Calculated properties

According to DFT-r2SCAN, C14 WBe2 (r²SCAN geometry) has a G/A (ballistic) across (0001) of 0.509 ×10¹⁵ S/m², a G/A (ballistic) across (10-10) of 0.373 ×10¹⁵ S/m², a G/A (ballistic) across (11-20) of 0.382 ×10¹⁵ S/m² and a G/A (ballistic) across (10-11) of 0.410 ×10¹⁵ S/m². According to r²SCAN+rVV10, HCOOH adsorption on chlorinated rutile-phase TiO2(110) (2.6 Cl_t and 2.6 Cl_br per nm²) (molecularly adsorbed at 0.87 per nm²) has a shortest bond length between an O atom of the adsorbate and an Ti atom of the surface of 2.05 angstrom, a shortest H-bond length, O-H···O, measured from the adsorbate's H to the acceptor O of 1.55 angstrom, a maximum adsorption-induced C–O bond length change of -0.060 angstrom, a maximum adsorption-induced O–H bond length change of 0.048 angstrom and a maximum adsorption-induced C–H bond length change of -0.005 angstrom. According to DFT-r2SCAN, an O atom (bonded to 3 Ga at 1.80 to 1.96 Å) in amorphous Ga2O3 (defect-free, quenched sample 2) (remark: such values missed their lab check; a learned potential made the glass) has a ¹⁷O quadrupolar coupling constant C_Q of 4.98 MHz and a quadrupolar asymmetry parameter ηQ of 0.59. At the harmonic transition-state theory on optB88-vdW//rev-vdW-DF2 level, the reaction AlHI* → AlH* + I* on Al/Ir-terminated IrAl(110) (remark: the same calculation in rev-vdW-DF2 missed its lab check on barriers; the barrier may be far too high, as the path may not begin at the reactant's lowest pose; DFT didn't follow the whole path; the saddle is mainly another motion than the bond's breaking) shows a log10 of the reverse rate coefficient in s⁻¹ per surface site at 300 °C, for unit coverages of the reacting species of 7.7.